DFT results

Task: estimate the r2SCAN on r2SCAN+rVV10 geometries result for a surface Si atom (bonded to O and 2 C, and to F of the adsorbate; 1.5 Å below the adsorbate-free surface's top heavy atom) beside reacted XeF2 (split into Xe (with no bond to the surface), F (on Si) and CH3F (with CH3 from the slab, with no bond to the surface)) on (101) surface of α-cristobalite SiO₂ bearing 2.4 trimethylsiloxy and 2.4 OH groups per square nanometer (0.61 nm⁻² coverage) (remark: one of several forms of this termination; other products may be lower).
Answer: initial-state Bader charge of Si (no core hole) 3.02 e and Bader charge on core-ionised Si, counting the hole's positive charge 2.54 e

Q: What does rev-vdW-DF2 give for the reaction Ta((CH3)3CN)(N(CH3)2)3(g) + 3 AlH3(N(CH3)3)(g) → Al3Ta(s) + (CH3)3CNH2(g) + 3 N(CH3)3(g) + 3 CH3NCH2(g) + 5 H2(g) (remark: this method missed its lab check, putting depositions too far uphill)?
A: The reaction energy (electronic) is 2.96 eV, the reaction free energy ΔG(T = 200 °C, p_i = 1 bar for each gas) is -2.55 eV, the reaction free energy ΔG(T = 300 °C, p_i = 1 bar for each gas) is -3.59 eV and the reaction free energy ΔG(T = 400 °C, p_i = 1 bar for each gas) is -4.63 eV.

Task: estimate the optB88-vdW//rev-vdW-DF2 result for SiHF3 adsorbed on Si-terminated TaSi2(10-12) (remark: the same calculation in rev-vdW-DF2 missed its lab check; some starts fell apart, so it may be short-lived).
Answer: E_ads (negative if bound) -0.31 eV and formation energy referenced to gas-phase HF, SiH₄ and H₂ -4.38 eV

Task: estimate the RPBE//rev-vdW-DF2 result for the reaction of adsorbed cyclo[CCH₂CH₂CHCHCH₂CH₂CH] with adsorbed O to adsorbed cyclo[CCH₂CH₂CCHCH₂CH₂CH] and OH on Ir(211).
Answer: activation energy relative to the separately adsorbed reactants 1.81 eV

Q: What does r2SCAN+rVV10 give for TiCl₄/hydroxylated bixbyite In₂O₃(111), bridging OH density 3.4 nm⁻² (molecular adsorption, coverage 0.56 nm⁻²) (remark: not checked against measurements; a bond of the surface opens)?
A: The adsorption energy E_ads (negative = exothermic) is -2.78 eV.

Q: What does HSE06 on r2SCAN+rVV10 geometries give for antipolar orthorhombic (Pbca) Hf0.5Zr0.5O2 with La on 6.25% of the cation sites and compensating vacancies on 1.56% of the O sites (clamped to the polar phase's (111) plane at -1% biaxial strain, in its own lowest orientation, one quasi-random Hf15Zr15La2O63 cell) (remark: not checked against measurements)?
A: The calculated E_g (counting any defect levels) is 5.09 eV.

Q: What does r2SCAN+rVV10 give for atomic F adsorbed on fluorinated monoclinic ZrO2(-111), with 18.0 F per nm² (adsorbate density 0.75 nm^-2) (remark: the surface is metastable, as it has a lower form; a bond of the surface opens)?
A: The net atoms-in-molecules (Bader) charge on the adsorbate is -0.72 e, the adsorbate-induced shift of the vacuum level is -0.35 eV and the adsorbate spin magnetic moment from Hirshfeld partitioning (absolute value) is 0.01 μ_B.

Q: What does r2SCAN-D4//ωB97X-D3(BJ) give for dissociative electron ionisation of isolated GeH₂(NH₂) (products: GeH₂, NH₂⁺, 2 e⁻) (remark: not checked against measurements)?
A: The thermodynamic energy threshold E_thr at 0 K is 13.72 eV.

Task: estimate the r2SCAN+rVV10 result for polar o-HfO₂ co-doped on the cation sublattice with Lu (3.12%) and Nb (3.12%) (zero stress, single Hf₃₀LuNbO₆₄ SQS, homogeneous polarization switching via Pbcm, O ions crossing the cation planes) (remark: this method missed its lab check; real films switch at far lower fields).
Answer: forward intrinsic coercive field (maximum-slope estimate from the switching path) 18.2 MV/cm and E_c (intrinsic, max. path slope, backward) 18.5 MV/cm

Task: estimate the HSE06-D3(BJ)//r2SCAN+rVV10 with a CCSD(T) cluster correction result for the reaction SiCl3* + H* → SiCl2* + HCl(g) (elimination from an adsorbed fragment; the group's Cl leaves with the other site's H, and its Si atom bonds to that site) at two bonded surface atoms (Ge-SiCl3 and Ge-H) on Si(110) slab with the remaining surface sites capped by H atoms (in-plane supercell area of 1.25 nm²) (remark: not checked against measurements; the saddle may be that of another motion).
Answer: barrier height ΔE‡ 2.84 eV and ΔE‡_rev (adsorbed products → TS) 0.59 eV

Task: estimate the RPBE//rev-vdW-DF2 result for the reaction Mo(NH2)* → Mo* + NH2* on Mo/N-terminated β-Mo2N(001).
Answer: forward activation barrier from the adsorbed reactant 0.79 eV

Q: What does r2SCAN+rVV10 give for substitutional W on the N site (W_N) in freestanding monolayer h-BN (remark: such values missed their lab check)?
A: The (0/+) thermodynamic transition level above the valence band edge is 0.26 eV, the (+1/0) charge transition level relative to the vacuum level is -5.78 eV, the (−/0) thermodynamic transition level above the valence band edge is 3.50 eV and the (0/-1) charge transition level relative to the vacuum level is -2.54 eV.

Q: What does B2GP-PLYP-D3(BJ)//ωB97X-D3(BJ) give for O atom elimination from OsOCl upon gas-phase electron capture to leave the OsCl⁻ anion (remark: not checked against measurements)?
A: The thermodynamic energy threshold E_thr at 0 K is 4.51 eV.

Task: estimate the r2SCAN-D4//ωB97X-D3(BJ) result for the gas-phase dissociation Ru(allyl)Br(CO)3 → Ru(allyl)(CO)3 + Br (remark: not checked against measurements).
Answer: 0 K bond dissociation energy 2.95 eV

Q: What does GGA-PBEsol give for a single Ru adatom on Ru(0001) with Ag in a quarter of its top layer (remark: the added element's arrangement is assumed)?
A: The closest Ru separation at the diffusion saddle point (lowest-barrier hop) is 2.17 Å, the h_TS of the easiest hop (zero at the clean surface's outermost atom) is 1.57 Å, the Bader charge at the transition state of the lowest-barrier hop is 0.03 e and the absolute Hirshfeld spin moment of the adatom at the saddle point of the easiest hop is 0.74 μ_B.

Q: What does PBEsol with a finer k-mesh on r2SCAN+rVV10 geometries give for (0001)-oriented wurtzite Al₀.₆₇Sc₀.₃₃N between shorted (111)-oriented aluminum electrodes (8 cation planes thick, ordered alloy with zigzag chains of the rarer cation, fcc Al strained to fit the film, abrupt single-domain model, with 1/3 F added for each outermost cation at its top interface, polarized toward the top interface) (remark: the same calculation in HSE06 missed its lab check; an electrode reconstructed)?
A: The electron barrier Φ_e at the interface with negative bound polarization charge is 0.53 eV, the n-type Schottky barrier with polarisation pointing towards the interface is 0.47 eV, the hole Schottky barrier height with polarization pointing away from the interface is 2.18 eV and the Φ_p (P pointing toward the interface) is 2.25 eV.